Calculated properties

the reaction Mo((CH3)3CN)2(N(CH3)2)2* + H* → Mo((CH3)3CN)2(N(CH3)2)* + HN(CH3)2* on Si-terminated Mo3Si(110) by harmonic transition-state theory on optB88-vdW//rev-vdW-DF2 (remark: the same calculation in rev-vdW-DF2 missed its lab check on barriers; a lower path, on which other bonds change too, may exist) => log10 of the forward rate constant in s⁻¹ at 200 °C, per site at unit coverages 1.0, log10 of the forward rate constant in s⁻¹ at 300 °C, per site at unit coverages 3.3, log10 of the forward rate constant in s⁻¹ at 400 °C, per site at unit coverages 5.0
gas-phase dissociation P(NH2)(NHtBu)2⁺ → P(NHtBu)2⁺ + NH2 by ωB97M-V//ωB97X-D3(BJ) (remark: not checked against measurements) => dissociation energy at 0 K 1.73 eV
monoclinic O₂Zr [P2₁/c], W-for-Zr substitution, charge -1, spin 3/2, about C1 symmetry, nucleus: O with 2 Zr at 2.00 to 2.15 Å and 1 W at 2.03 Å, 2.03 Å from the atom with the most spin by PBEsol on HSE06 geometries => ¹⁷O A_iso 1.25 MHz, ¹⁷O anisotropic HFCC A_aniso (A∥ = A_iso + 2A_aniso) 1.48 MHz, nuclear quadrupole coupling constant of ¹⁷O -1.33 MHz, net spin within the atom's Voronoi cell 0.107 electrons
amorphous In-Zn oxide (In:Zn = 1:5), Zn atom (neighbours O at 1.89 and 1.98 Å; H at 1.66 and 1.80 Å; nearest metal Zn at 2.72 Å; 1.66 Å from the defect) at an O vacancy holding two H (charge 0; as two H on metals; the missing O was bonded to 4 Zn; nearest metals Zn at 1.7 Å, Zn at 2.0 Å, Zn at 2.1 Å, Zn at 2.6 Å and In at 3.1 Å) by HSE06 ΔSCF on r²SCAN geometries (remark: not checked against measurements; a learned potential made the glass) => EB(Zn 2p) − ⟨EB(Zn 2p, defect-free film)⟩ 0.61 eV
α-quartz O₂Si, C-for-O substitution next to a K interstitial, charge 0, spin 1/2, about C1 symmetry, nucleus: K with 8 O at 2.48 to 3.01 Å, part of the defect, 4.96 Å from the atom with the most spin by DD-PBE0 on HSE06 geometries (remark: the isotropic part lacks core polarization) => A_iso(³⁹K) -0.05 MHz, anisotropic ³⁹K hyperfine constant b (A∥ = a + 2b) 0.03 MHz
an As dangling bond (backed by one As, one Ga and one In) with Se in place of the As near the interface of Al2O3 on As-terminated In0.5Ga0.5As(001), 0.9 Å into the In0.5Ga0.5As from interface 1, the upper As-terminated (001) face of In0.5Ga0.5As against Al2O3 by DFT-HSE06 (remark: one site in one model; this method missed its lab check) => Fermi contact coupling of 75As at the atom carrying the most spin, charge state -1 -23.4 MHz
gaseous Zn(OtBu), name: (tert-butoxo)zinc by G0W0@ωB97X-D3(BJ)//ωB97X-D3(BJ) (remark: not checked against measurements) => IE of occupied level 7, numbered from the top with degenerate levels merged 13.0 eV, IE of occupied level 8, numbered from the top with degenerate levels merged 13.9 eV, IE of occupied level 9, numbered from the top with degenerate levels merged 15.2 eV, IE of occupied level 10, numbered from the top with degenerate levels merged 15.2 eV, IE of occupied level 11, numbered from the top with degenerate levels merged 15.3 eV, IE of occupied level 12, numbered from the top with degenerate levels merged 15.3 eV
clean copper (100) surface, ordered monolayer of the phosphonic acid C11H26NO3P (R-PO(OH)2 → RPO3H* + ½ H2, R = 11-aminoundecyl), 5.26 molecules per square nanometre, with 2 in the computational cell by rev-vdW-DF2 (remark: not checked against measurements; a proton has passed between the heads, so the equation gives their average form) => monolayer formation energy per molecule from the uncoated substrate and the vapor (negative values favorable) -2.66 eV, ΔE_rxn per unit area (vs uncoated surface + gas, negative if exothermic) -14.0 eV/nm²
surface reaction RuO₄* → RuO₃* + O* on the (110) face of CsCl-type RuSi with mixed Ru–Si termination and 16.5 preadsorbed Ru per nm², lateral cell area: 0.97 nm² by RPBE//rev-vdW-DF2 (remark: the surface itself rearranges; it may split as it lands; the program warned about an electronic state) => transition-state energy relative to the adsorbed reactant 0.05 eV
non-crystalline Ga-Zn oxide of metal composition Ga:Zn = 5:1, Ga atom (bonded to 5 O; 2.56 Å from the defect) at interstitial H (charge +1; as a hydroxyl; nearest metals Ga at 2.5 Å, Ga at 2.6 Å, Ga at 2.6 Å, Ga at 2.7 Å and Ga at 3.3 Å) by HSE06 on r²SCAN geometries (remark: such values missed their lab check; a learned potential made the glass; includes a lasting rearrangement of the glass) => gallium-71 quadrupolar coupling C_Q -20.7 MHz
second intermediate in the aqueous cleavage of the Si-H bond of Si(OH)-H on an edge of a ten-atom cage cut from silicon and capped with H, as on a (100) face (a cluster model of silicon) by water (helped by NH3), 3 further explicit waters, etchant at 1 mol/L, associative path; at this point: with the bond broken and a new group on the center by ωB97M-V/SMD//B3LYP-D4 => intrinsic atomic orbital partial charge on the central silicon atom 1.11 e, intrinsic atomic orbital (IAO) charge of the departing hydrogen -0.51 e
a-InGaZnO (In:Ga:Zn = 1:3:6), H atom (neighbours Zn at 1.68 Å (which has 3 O), Ga at 1.89 Å (4 O); nearest O at 2.42 and 2.49 Å) at interstitial H (charge -1; as H on metal; nearest metals Zn at 1.7 Å, Ga at 1.9 Å, Ga at 2.8 Å, In at 2.8 Å and Zn at 2.9 Å) by LAK on r²SCAN geometries (remark: such values missed their lab check, which had only other elements; a learned potential made the glass; usually not the lowest form at this charge) => ²H QCC (C_Q) 0.065 MHz, ηQ 0.05
zinc-blende ZnS [F-43m], vacancy of S, net spin 1 μB at charge +1 and 0 μB at charge 0 by DFT-r2SCAN (remark: one charge is never the lowest (negative U); from an extrapolated curve; such values missed their lab check) => relaxation energy in charge state +1, from the equilibrium geometry of charge state 0 1.18 eV
amorphous In-Ga-Zn oxide (In:Ga:Zn = 2:1:2), O atom (bonded to 3 In; to 3 In and 1 Ga without the defect; 3.75 Å from the defect) at interstitial H (charge +1; as a hydroxyl; nearest metals Zn at 2.5 Å, In at 2.6 Å, In at 2.7 Å, Zn at 2.9 Å and In at 3.1 Å) by DFT-r2SCAN (remark: not checked against measurements; a learned potential made the glass; without the cell's charged background, about 0.2 eV higher per unit of positive charge; with the core hole its sign may differ) => initial-state chemical shift of the O 1s binding energy from its mean in the defect-free film -0.17 eV, ΔEB(O 1s, initial state) with respect to the same site in the defect-free cell -0.23 eV
HfO₂ [Pca2₁], Mg-for-Hf substitution next to a Si-for-Hf substitution, charge -1, spin 1/2, about C1 symmetry, nucleus: Hf with 7 O at 2.05 to 2.32 Å, 3.45 Å from the atom with the most spin by PBEsol on HSE06 geometries (remark: this charge is never the stable one; the electron may be partly the host's own; the isotropic part lacks core polarization) => ¹⁷⁷Hf isotropic hyperfine parameter a_iso -6.45 MHz, axial part (A∥ − A_iso)/2 of the ¹⁷⁷Hf hyperfine tensor 0.14 MHz
non-crystalline In-Zn oxide of metal composition In:Zn = 1:3, Zn atom (neighbours O at 1.84, 1.84 and 1.89 Å; nearest metal Zn at 2.90 Å; 2.14 Å from the defect) at an O vacancy (charge +2; the missing O was bonded to 2 In and 2 Zn; nearest metals Zn at 2.1 Å, Zn at 2.5 Å, In at 2.5 Å, Zn at 2.9 Å and In at 2.9 Å) by LAK on r²SCAN geometries (remark: such values missed their lab check; a learned potential made the glass; includes a lasting rearrangement of the glass) => ⁶⁷Zn quadrupole coupling C_Q (eQV_zz/h) 62.5 MHz, ηQ 0.15